[r2SCAN] Fe3Si4 [C2/m], (001) surface, 13.3 Å film (remark: doubtful: it includes the strain energy of another functional's geometry): surface energy = 1.60 J/m²
[SOGGA] InNOZn [Pca2_1, No. 29], (1 0 0) face, 14.7 Å film (remark: doubtful: it includes the strain energy of another functional's geometry): surface energy = 1.16 J/m²
[MACE-MPA-0 (machine-learned potential)] LiRhS2 [P-3m1, No. 164], (10-10) face, 6.2 Å film: surface energy = 0.79 J/m²
[r2SCAN] MoNi2Ti3 [P4/mmm, No. 123], (1 1 0) face, 6.6 Å film: surface energy = 2.16 J/m²
[r²SCAN+SOC] Au3Cu2In [Cmmm, No. 65], (0 1 0) face, 6.5 Å film (remark: doubtful: it includes the strain energy of another functional's geometry): surface energy = 0.79 J/m²
[LDA] AlBaPdSi2 [I-4m2, No. 119], (1 0 0) face, 8.6 Å film (remark: doubtful: it includes the strain energy of another functional's geometry): surface energy = 1.18 J/m²
[r2SCAN] N4Nb2TaTi [P4mm, No. 99], (1 1 0) face, 8.6 Å film: surface energy = 1.36 J/m²
[PBEsol] BaNbRhO6 [P312], (11-20) surface, 10.5 Å film (remark: doubtful): surface energy = 0.52 J/m²